[LC-ωPBE-D3(BJ)/SMD//B3LYP-D4] Si–Si cleavage through H3PO4-assisted water attack on SiH(OH)2-SiH3 (a molecular model of silicon) in aqueous solution, direct reaction in 1 M etchant without forming an adduct, 3 extra explicit solvent waters (remark: this method missed its lab check; the change with temperature is unreliable): log10(k_Eyring/s⁻¹) per bond at 80 °C with 1 mol/L etchant = -6.0, log10(k_Eyring/s⁻¹) per bond at 160 °C with 1 mol/L etchant = -4.4
[r2SCAN-D4/SMD//B3LYP-D4] the aqueous cleavage of the Ge-Si bond of Ge(SiH3)(OH)2-SiH3 (a cluster model of SiGe) by water, 6 further explicit waters, in pure water, direct path with no adduct (remark: this method missed its lab check; the change with temperature is unreliable; ωB97M-V's barriers for Ge and SiGe are far above those from measured etch rates): log10 of the pseudo-first-order Eyring rate constant per bond in s⁻¹ at 80 °C in pure water = -9.3, log10 of the pseudo-first-order Eyring rate constant per bond in s⁻¹ at 160 °C in pure water = -7.1
[r2SCAN-D4/SMD//B3LYP-D4] acid hydrolysis of the Si–N bond in the silicon nitride cluster model SiF3-N(SiH3)2 by H3O⁺ in aqueous solution, 2 additional explicit H₂O, etchant at 1 mol L⁻¹, associative reaction path (remark: this method missed its lab check; the change with temperature is unreliable; ωB97M-V's Si-N barriers are far below those from measured etch rates): log10(k_Eyring/s⁻¹) per bond at 80 °C with 1 mol/L etchant = 1.0, log10(k_Eyring/s⁻¹) per bond at 160 °C with 1 mol/L etchant = 1.4
[LC-ωPBE-D3(BJ)/SMD//B3LYP-D4] the aqueous cleavage of the Zr-O bond of Zr(OH)3-OZr(OH)3 (a cluster model of ZrO2) by water, 1 further explicit water, in pure water, hydrolysis (remark: this method missed its lab check; the change with temperature is unreliable; the metal has fewer neighbors than in many solids, so may react far more easily than its film; the metal may hold too few waters; ωB97M-V's barriers on metals are below measured ones; forms with a further bridge, which can be much lower, were left out): log10 of the pseudo-first-order Eyring rate constant per bond in s⁻¹ at 80 °C in pure water = 5.6, log10 of the pseudo-first-order Eyring rate constant per bond in s⁻¹ at 160 °C in pure water = 7.0
[r2SCAN-D4/SMD//B3LYP-D4] breaking of the Ti-O bond by H3PO4(aq) in titanium silicate modeled as the cluster Ti(OSiH3)2(OH)-OSiH3, 3 additional explicit water molecules, 1 M etchant, pathway in which the metal first binds the incoming group (remark: this method missed its lab check; the change with temperature is unreliable; rough, as its top isn't a saddle; the metal has fewer neighbors than in many solids, so may react far more easily than its film; the metal may hold too few waters; ωB97M-V's barriers on metals are below measured ones; forms with a further bridge, which can be much lower, were left out): log10(k_Eyring/s⁻¹) per bond at 80 °C with 1 mol/L etchant = 5.4, log10(k_Eyring/s⁻¹) per bond at 160 °C with 1 mol/L etchant = 6.3
[LC-ωPBE-D3(BJ)/SMD//B3LYP-D4] aqueous oxidation of the Ge-Ge bond of GeH-Ge at a corner of a ten-atom cage cut from germanium and capped with H, as on a (111) face (a cluster model of germanium) by HO2⁻, 3 additional explicit water molecules, 1 M etchant, stepwise oxidation (remark: this method missed its lab check; the change with temperature is unreliable; ωB97M-V's barriers for Ge and SiGe are far above those from measured etch rates): log10(k_Eyring/s⁻¹) per bond at 80 °C with 1 mol/L etchant = -10.6
[LC-ωPBE-D3(BJ)/SMD//B3LYP-D4] In-N bond breaking by acid hydrolysis (H3O⁺, aqueous) in the In(OH)2(H2O)-NHIn(OH)2(H2O) cluster model of InN, 3 additional explicit water molecules, 1 M etchant, hydrolysis (remark: this method missed its lab check; the change with temperature is unreliable; the metal has fewer neighbors than in many solids, so may react far more easily than its film; the metal may hold too few waters; ωB97M-V's barriers on metals are below measured ones; forms with a further bridge, which can be much lower, were left out): log10(k_Eyring/s⁻¹) per bond at 80 °C with 1 mol/L etchant = 0.6, log10(k_Eyring/s⁻¹) per bond at 160 °C with 1 mol/L etchant = 3.0
[r2SCAN-D4/SMD//B3LYP-D4] the aqueous cleavage of the Hf-O bond of Hf(OH)F2-OHf(OH)3 (a cluster model of HfO2) by OH⁻, 3 further explicit waters, etchant at 1 mol/L, hydrolysis (remark: this method missed its lab check; the change with temperature is unreliable; the metal has fewer neighbors than in many solids, so may react far more easily than its film; the metal may hold too few waters; ωB97M-V's barriers on metals are below measured ones; forms with a further bridge, which can be much lower, were left out): log10(k_Eyring/s⁻¹) per bond at 80 °C with 1 mol/L etchant = 3.9
[PBE0-D3(BJ)/SMD//B3LYP-D4] OH⁻/N(CH3)4⁺ attack on the Si–N bond of Si(OSiH3)(NH2)2–NHSiH3 (SiON cluster model) in water, 3 additional explicit water molecules, 1 M preassociated etchant, associative pathway (remark: this method missed its lab check; the change with temperature is unreliable; probably overstates the barrier, as another protonated group would leave first; ωB97M-V's Si-N barriers are far below those from measured etch rates): log10(k_Eyring/s⁻¹) per bond at 80 °C with 1 mol/L pre-associated etchant = 2.8
[r2SCAN-D4/SMD//B3LYP-D4] the aqueous cleavage of the Ta-O bond of TaO(OH)2-OTaO(OH)2 (a cluster model of Ta2O5) by acid hydrolysis with H3O⁺, 4 further explicit waters, etchant at 1 mol/L, hydrolysis (remark: this method missed its lab check; the metal has fewer neighbors than in many solids, so may react far more easily than its film; the metal may hold too few waters; ωB97M-V's barriers on metals are below measured ones; forms with a further bridge, which can be much lower, were left out): log10(k_Eyring/s⁻¹) per bond at 25 °C with 1 mol/L etchant = 1.6
[r2SCAN-D4/SMD//B3LYP-D4] aqueous cleavage of the Si-O bond of Si(OH)-O at a corner of the cube Si8O12, whose other corners bear H (a cluster model of SiO2) by HF, 3 additional explicit H₂O, etchant at 1 mol L⁻¹, associative reaction path (remark: this method missed its lab check; the change with temperature is unreliable): log10(k_Eyring/s⁻¹) per bond at 80 °C with 1 mol/L etchant = 3.2
[r2SCAN-D4/SMD//B3LYP-D4] aqueous oxidation of the Ge-Ge bond of Ge(OGeH3)2(GeH3)-GeH3 (a cluster model of germanium under its native oxide) by peracetic acid, 3 additional explicit water molecules, 1 M etchant, stepwise oxidation (remark: this method missed its lab check; the change with temperature is unreliable; ωB97M-V's barriers for Ge and SiGe are far above those from measured etch rates): log10(k_Eyring/s⁻¹) per bond at 80 °C with 1 mol/L etchant = 2.4
[PBE0-D3(BJ)/SMD//B3LYP-D4] B-O hydrolysis step in the dissolution of borosilicate glass by liquid water (cluster model B(OH)2-OSi(OH)3), microsolvated by 4 additional waters, in pure water, associative channel (remark: this method missed its lab check; the change with temperature is unreliable): log10 of the pseudo-first-order Eyring rate constant per bond in s⁻¹ at 80 °C in pure water = 3.8, log10 of the pseudo-first-order Eyring rate constant per bond in s⁻¹ at 160 °C in pure water = 3.5
[LC-ωPBE-D3(BJ)/SMD//B3LYP-D4] the aqueous cleavage of the Sc-O bond of Sc(OH)2(H2O)-OSc(OH)2(H2O) (a cluster model of Sc2O3) by HF2⁻, 3 further explicit waters, etchant at 1 mol/L, a path on which the metal first binds the new group (remark: this method missed its lab check; the change with temperature is unreliable; the metal has fewer neighbors than in many solids, so may react far more easily than its film; the metal may hold too few waters; ωB97M-V's barriers on metals are below measured ones; forms with a further bridge, which can be much lower, were left out): log10(k_Eyring/s⁻¹) per bond at 80 °C with 1 mol/L etchant = 4.6
[PBE0-D3(BJ)/SMD//B3LYP-D4] oxidation by aqueous H2O2 of the Si–Si bond in silicon modeled as a Si(SiH3)F2–SiH3 cluster, 4 additional explicit water molecules, 1 M etchant, stepwise oxidation (remark: this method missed its lab check; the change with temperature is unreliable): log10(k_Eyring/s⁻¹) per bond at 80 °C with 1 mol/L etchant = 4.6
[LC-ωPBE-D3(BJ)/SMD//B3LYP-D4] aqueous H3PO4 attack on the In-O bond joining In(OH)2(H2O) and OSn(OH)3 in a cluster model of an In/Ga/Zn/Sn oxide like IGZO or ITO, 3 additional explicit water molecules, 1 M etchant, pathway in which the metal first binds the incoming group (remark: this method missed its lab check; the change with temperature is unreliable; the metal has fewer neighbors than in many solids, so may react far more easily than its film; the metal may hold too few waters; ωB97M-V's barriers on metals are below measured ones; forms with a further bridge, which can be much lower, were left out): log10(k_Eyring/s⁻¹) per bond at 80 °C with 1 mol/L etchant = 6.6, log10(k_Eyring/s⁻¹) per bond at 160 °C with 1 mol/L etchant = 7.8
[LC-ωPBE-D3(BJ)/SMD//B3LYP-D4] aqueous cleavage of the Si-N bond of SiCl(OH)2-NHSiH3 (a cluster model of nitride with leftover Cl) by HO2⁻ (keeping its O-O bond), 3 additional explicit H₂O, etchant at 1 mol L⁻¹, associative reaction path (remark: this method missed its lab check; the change with temperature is unreliable; ωB97M-V's Si-N barriers are far below those from measured etch rates): log10(k_Eyring/s⁻¹) per bond at 80 °C with 1 mol/L etchant = 4.6
[r2SCAN-D4/SMD//B3LYP-D4] aqueous oxidation of the Si-Si bond of SiH(OH)-SiH2 in the ring SiH(OH)(SiH2)3 (a cluster model of amorphous silicon) by H2O2, 3 additional explicit water molecules, 1 M etchant, stepwise oxidation (remark: this method missed its lab check; the change with temperature is unreliable): log10(k_Eyring/s⁻¹) per bond at 80 °C with 1 mol/L etchant = 4.7
[ωB97M-V/SMD//B3LYP-D4] the aqueous cleavage of the Sc-N bond of Sc(OH)2(H2O)-NHSc(OH)2(H2O) (a cluster model of ScN) by HCl, 3 further explicit waters, etchant at 1 mol/L, its parts already together, a path on which the metal first binds the new group (remark: this method missed its lab check; the metal has fewer neighbors than in many solids, so may react far more easily than its film; the metal may hold too few waters; ωB97M-V's barriers on metals are below measured ones; forms with a further bridge, which can be much lower, were left out): log10(k_Eyring/s⁻¹) per bond at 25 °C with 1 mol/L pre-associated etchant = 1.0
[LC-ωPBE-D3(BJ)/SMD//B3LYP-D4] aqueous cleavage of the Si-N bond of Si(OSiH3)3-NHSiH3 (a cluster model of silicon oxynitride) by HO2⁻ (keeping its O-O bond), 3 additional explicit H₂O, etchant at 1 mol L⁻¹, associative reaction path (remark: this method missed its lab check; the change with temperature is unreliable; ωB97M-V's Si-N barriers are far below those from measured etch rates): log10(k_Eyring/s⁻¹) per bond at 80 °C with 1 mol/L etchant = 6.0
[ωB97M-V/C-PCM//B3LYP-D4] HF-mediated Zr–O bond scission in the ZrO2 model cluster Zr(OH)3-OZr(OH)3 in water, no additional explicit waters, 1 M etchant, path with the incoming group binding the metal first (remark: this method missed its lab check; the change with temperature is unreliable; the metal has fewer neighbors than in many solids, so may react far more easily than its film; the metal may hold too few waters; ωB97M-V's barriers on metals are below measured ones; forms with a further bridge, which can be much lower, were left out): log10(k_Eyring/s⁻¹) per bond at 80 °C with 1 mol/L etchant = 1.2
[r2SCAN-D4/SMD//B3LYP-D4] aqueous cleavage of the Si-Si bond of Si(OH)-Si at a corner of a ten-atom cage cut from silicon and capped with H, as on a (111) face (a cluster model of silicon) by water (helped by NH3), direct reaction in 1 M etchant without forming an adduct, 3 extra explicit solvent waters (remark: this method missed its lab check; the change with temperature is unreliable): log10(k_Eyring/s⁻¹) per bond at 80 °C with 1 mol/L etchant = 3.7
[PBE0-D3(BJ)/SMD//B3LYP-D4] splitting of the Ge-Ge bond by aqueous F⁻ in the GeH2(GeH3)-GeH3 cluster representing germanium, direct reaction in 1 M etchant without forming an adduct, 4 extra explicit solvent waters (remark: this method missed its lab check; the change with temperature is unreliable; ωB97M-V's barriers for Ge and SiGe are far above those from measured etch rates): log10(k_Eyring/s⁻¹) per bond at 80 °C with 1 mol/L etchant = -12.2
[PBE0-D3(BJ)/SMD//B3LYP-D4] aqueous-phase Si–C scission by F⁻ in the Si(OH)3-CH2Si(OH)3 cluster model of SiC or SiCO, 3 additional explicit H₂O, etchant at 1 mol L⁻¹, associative reaction path (remark: this method missed its lab check; the change with temperature is unreliable): log10(k_Eyring/s⁻¹) per bond at 80 °C with 1 mol/L etchant = -7.4
[ωB97M-V/C-PCM//B3LYP-D4] Si-N bond breaking by HF2⁻(aq) in SiBN modeled as a Si(NH2)3-NHBH2 cluster, 3 additional explicit H₂O, etchant at 1 mol L⁻¹, associative reaction path (remark: this method missed its lab check; the change with temperature is unreliable; probably overstates the barrier, as another protonated group would leave first; ωB97M-V's Si-N barriers are far below those from measured etch rates): log10(k_Eyring/s⁻¹) per bond at 80 °C with 1 mol/L etchant = 0.0
[PBE0-D3(BJ)/SMD//B3LYP-D4] HCl-mediated Ge–O bond scission in the SiGe model cluster GeH(SiH3)2-OH in water, 3 additional explicit water molecules, 1 M preassociated etchant, associative pathway (remark: this method missed its lab check; the change with temperature is unreliable): log10(k_Eyring/s⁻¹) per bond at 80 °C with 1 mol/L pre-associated etchant = 8.8
[r2SCAN-D4/SMD//B3LYP-D4] H3PO4-mediated Ti–O bond scission in the TiO2 model cluster Ti(OH)3-OTi(OH)3 in water, no additional explicit waters, 1 M etchant, path with the incoming group binding the metal first (remark: this method missed its lab check; the change with temperature is unreliable; the metal has fewer neighbors than in many solids, so may react far more easily than its film; the metal may hold too few waters; ωB97M-V's barriers on metals are below measured ones; forms with a further bridge, which can be much lower, were left out): log10(k_Eyring/s⁻¹) per bond at 80 °C with 1 mol/L etchant = 4.1, log10(k_Eyring/s⁻¹) per bond at 160 °C with 1 mol/L etchant = 5.6
[DLPNO-CCSD(T)/CBS//B3LYP-D4 plus ωB97M-V/SMD solvation] Si-O bond breaking by acid hydrolysis (H3O⁺, aqueous) in the Si(OSiH3)F2-OSiH3 cluster model of SiO2, without additional explicit water molecules, etchant 1 mol L⁻¹, associative route (remark: this method missed its lab check; the change with temperature is unreliable; with so few waters the barrier may be far off): log10(k_Eyring/s⁻¹) per bond at 80 °C with 1 mol/L etchant = -4.2, log10(k_Eyring/s⁻¹) per bond at 160 °C with 1 mol/L etchant = -2.2
[ωB97M-V/C-PCM//B3LYP-D4] Si-Si bond cleavage in Si(OH)3-SiH2F (a cluster model of silicon) by F⁻ in aqueous solution, 3 additional explicit H₂O, etchant at 1 mol L⁻¹, associative reaction path (remark: this method missed its lab check; the change with temperature is unreliable): log10(k_Eyring/s⁻¹) per bond at 80 °C with 1 mol/L etchant = 5.8
[ωB97M-V/C-PCM//B3LYP-D4] Si-Ge bond breaking by HF2⁻(aq) in SiGe modeled as a Si(OH)3-Ge(GeH3)3 cluster, 3 additional explicit H₂O, etchant at 1 mol L⁻¹, associative reaction path (remark: this method missed its lab check; the change with temperature is unreliable; ωB97M-V's barriers for Ge and SiGe are far above those from measured etch rates): log10(k_Eyring/s⁻¹) per bond at 80 °C with 1 mol/L etchant = 3.7
[ωB97M-V/C-PCM//B3LYP-D4] the aqueous cleavage of the Si-Si bond of SiH(SiH3)2-SiH3 (a cluster model of silicon) by HF2⁻, 6 further explicit waters, etchant at 1 mol/L, associative path (remark: this method missed its lab check; the change with temperature is unreliable; rough, as its top isn't a saddle): log10(k_Eyring/s⁻¹) per bond at 80 °C with 1 mol/L etchant = -7.4
[LC-ωPBE-D3(BJ)/SMD//B3LYP-D4] OH⁻ attack on the Si-O bond of Si(OH)3-OH in water, 4 additional explicit H₂O, etchant at 1 mol L⁻¹, associative reaction path (remark: this method missed its lab check; the change with temperature is unreliable): log10(k_Eyring/s⁻¹) per bond at 80 °C with 1 mol/L etchant = 4.5